Simulation summary

According to r2SCAN+rVV10, hexagonal CaAs (No. 189) has a magnetic moment of 0.00 μB/atom.
According to DFT (r2SCAN), monoclinic KTaOCl3 (No. 10) has a magnetic moment of 0.00 μB/atom.
According to DFT (r2SCAN), hexagonal Ti6BP2 (No. 189) has a magnetic moment of 0.00 μB/atom.
According to DFT (r2SCAN), orthorhombic SrAlHO2 (No. 51) has a magnetic moment of 0.00 μB/atom.
According to DFT (r2SCAN), trigonal CaCu2P2 (No. 164) has a magnetic moment of 0.00 μB/atom.
At the r2SCAN+rVV10 level, NbPb4Se2 (P3m1) shows a magnetic moment of 0.00 μB/atom.
According to r2SCAN+rVV10, tetragonal RbCdAs (No. 129) has a magnetic moment of 0.00 μB/atom.
According to r2SCAN+rVV10, tetragonal Pr2BiN (No. 129) (remark: 4f moments left out) has a magnetic moment of 0.00 μB/atom.
According to DFT (r2SCAN), tetragonal NbO(PO4) (niobium oxyphosphate) (No. 135) has a magnetic moment of 0.00 μB/atom.
At the DFT (r2SCAN) level, monoclinic Li2WO4 (lithium tungstate) (No. 14) shows a magnetic moment of 0.00 μB/atom.
According to r2SCAN+rVV10, TlInTe (P3m1) has a magnetic moment of 0.00 μB/atom.
According to DFT (r2SCAN), orthorhombic ScAlC (No. 63) has a magnetic moment of 0.00 μB/atom.
According to DFT (r2SCAN), Na2BaZn (P4mm) has a magnetic moment of 0.00 μB/atom.
At the r2SCAN+rVV10 level, rhombohedral K4Po2Te (No. 166) shows a magnetic moment of 0.00 μB/atom.
At the DFT (r2SCAN) level, hexagonal YbCuAl (No. 189) shows a magnetic moment of 0.00 μB/atom.
According to DFT (r2SCAN), LuZrS2 (R-3m) has a magnetic moment of 0.00 μB/atom.
At the r2SCAN+rVV10 level, K3PS4 (Pnma) shows a magnetic moment of 0.00 μB/atom.
According to DFT (r2SCAN), Ag4CoScO4 (P2/m) has a magnetic moment of 0.00 μB/atom.
At the DFT (r2SCAN) level, tetragonal WO2 (tungsten dioxide) (No. 141) shows a magnetic moment of 0.00 μB/atom.
According to rev-vdW-DF2, cinnabar-type HgO (P3121) has a magnetic moment of 0.00 μB/atom.
At the DFT (r2SCAN) level, rhombohedral AlRh(BO3)2 (No. 148) shows a magnetic moment of 0.00 μB/atom.
At the r2SCANh level, rhombohedral K2HfAs2O6 (No. 166) shows a magnetic moment of 0.00 μB/atom.
According to DFT (LDA), ThCr2Si2-type ScCo2Si2 has a magnetic moment of 0.00 μB/atom.
At the DFT (r2SCAN) level, Li2Be3Si (R-3m) shows a magnetic moment of 0.00 μB/atom.